DFT results

We ran rev-vdW-DF2 on CaCuBN (space group P4/nmm, no. 129) and found that its N(E) within ~0.4 eV of EF is 0.259 states/eV per atom.

When Ba2CaTaO6 (space group C2/m, no. 12) is calculated with DFT (PBEsol), the N(E) within ~0.4 eV of EF is 0.889 states/eV per atom.

When Sc4GaC2Sb (space group P-6m2, no. 187) is calculated with rev-vdW-DF2, the N(E) within ~0.4 eV of EF is 0.416 states/eV per atom.

When a neutral Ta-on-Ni antisite in TaRhNi4 (space group F-43m) (24-atom cell) is calculated with HSE06 hybrid DFT, the N(E) within ~0.4 eV of EF is 0.499 states/eV per atom.

We ran HSE06 hybrid DFT on a neutral Rh vacancy in LaRhGa6 (space group P4/mmm) (32-atom cell) and found that its N(E) within ~0.4 eV of EF is 0.270 states/eV per atom.

We ran DFT-LDA on CaNiRuGe2 (space group I-4m2, no. 119) and found that its N(E) within ~0.4 eV of EF is 0.458 states/eV per atom.

When Ag substituting for Cu in CaCu2O3 (space group Pmmn) (1 in 16) is calculated with HISS (remark: doubtful: the cell isn't fully relaxed), the N(E) within ~0.4 eV of EF is 0.086 states/eV per atom.

When TaRhCu4 (space group F-43m) is calculated with r2SCAN meta-GGA, the N(E) within ~0.4 eV of EF is 0.373 states/eV per atom.

We ran DFT (PBEsol) on substitutional Re on the Mn site (Re(Mn)) in MnAgAl2 (space group P4/mmm, no. 123) (substituted fraction x = 1/8) (remark: doubtful: it relaxed to a cell whose proportions differ from the given one's by over 8%) and found that its N(E) within ~0.4 eV of EF is 0.523 states/eV per atom, its spin polarisation near the Fermi level is -42.84 %, its net spin magnetic moment per cell is 11.3 Bohr magnetons and its maximum local spin moment is 1.900 Bohr magnetons.

When a neutral W vacancy in B2 WMo (space group Pm-3m) (32-atom cell) is calculated with revTPSS, the N(E) within ~0.4 eV of EF is 0.557 states/eV per atom.

We ran DFT (PBEsol) on a neutral S-on-Cu antisite defect (S(Cu)) in Cu2Cr3SbS8 (space group R-3m, no. 166) (28-site supercell) and found that its N(E) within ~0.4 eV of EF is 0.405 states/eV per atom, its spin polarisation near the Fermi level is 37.02 %, its net spin magnetic moment per cell is 14.87 Bohr magnetons and its maximum local spin moment is 2.471 Bohr magnetons.

When a neutral vacancy on the N sublattice (V(N)) in LaZnAsN (space group P63mc, no. 186) (32-site supercell) is calculated with DFT (PBEsol), the N(E) within ~0.4 eV of EF is 0.622 states/eV per atom.

When ZnSe (space group Fm-3m) is calculated with TASK, the N(E) within ~0.4 eV of EF is 0.196 states/eV per atom.

We ran HSEsol on a neutral B interstitial (B(i)) in PdZrMoSe6 (space group Cm, no. 8) (27-site supercell) and found that its N(E) within ~0.4 eV of EF is 0.213 states/eV per atom.

When a neutral W vacancy (14-fold site) in HfTa5W6 (space group C2/m) (24-atom cell) is calculated with DFT (PBEsol), the N(E) within ~0.4 eV of EF is 0.951 states/eV per atom.

When S substituting for Se in rock-salt YSe (space group Fm-3m) (1 in 27) is calculated with HSE06 hybrid DFT, the N(E) within ~0.4 eV of EF is 0.392 states/eV per atom.

When In7GeN6As2 (space group P1, no. 1) (intermediate pair configuration) is calculated with r2SCAN meta-GGA (remark: doubtful), the N(E) within ~0.4 eV of EF is 0.136 states/eV per atom and the pair binding energy (negative = bound) is 0.134 eV.

We ran SOGGA11 on In4N2PAs (space group P3m1, no. 156) and found that its N(E) within ~0.4 eV of EF is 0.091 states/eV per atom.

We ran DFT (PBEsol) on substitutional In on the Fe site (In(Fe)) in L12 Fe3Ge (substituted fraction x = 1/24) and found that its N(E) within ~0.4 eV of EF is 1.007 states/eV per atom, its spin polarisation near the Fermi level is -51.95 %, its net spin magnetic moment per cell is 45.58 Bohr magnetons and its maximum local spin moment is 2.210 Bohr magnetons.

When SnSbTe3 (space group P21/m, no. 11) is calculated with HISS, the N(E) within ~0.4 eV of EF is 0.346 states/eV per atom.

When CaPtAl4 (space group Cmcm) is calculated with HISS, the N(E) within ~0.4 eV of EF is 0.249 states/eV per atom.

When substitutional Mg on the Zn site (Mg(Zn)) in LaZnIn (space group P63mc, no. 186) (substituted fraction x = 1/8) is calculated with MS0, the N(E) within ~0.4 eV of EF is 0.323 states/eV per atom.

When substitutional B on the C site (B(C)) (next to 3 Hf and 3 Nb) in Hf2Nb2Ti3C7 (space group R-3m, no. 166) (14.3% B doping) is calculated with r2SCAN meta-GGA, the N(E) within ~0.4 eV of EF is 0.216 states/eV per atom.

When CdGeAs2 (cadmium germanium diarsenide) (space group Cm, no. 8) is calculated with optB88-vdW, the N(E) within ~0.4 eV of EF is 0.276 states/eV per atom.